How well do first-principles methods describe HoAu2Si2 (I4/mmm)?

Lattice constant c
- calculated, DFT-PBEsol: 10.1 Å
- lab: 10.12 Å (ThCr2Si2 type, X-ray powder diffraction)

Lattice constant a
- calculated, DFT-PBEsol: 4.235 Å
- lab: 4.224 Å (ThCr2Si2 type, X-ray powder diffraction)